* O vacancy with added N near the amorphous SiO2/amorphous InGaZnO4 interface (model 2), 5.7 Å into the amorphous SiO2 from interface 1: r2SCAN meta-GGA (remark: one site in one model; shallow levels aren't counted) stable charge across the gap of amorphous InGaZnO4 0.00 e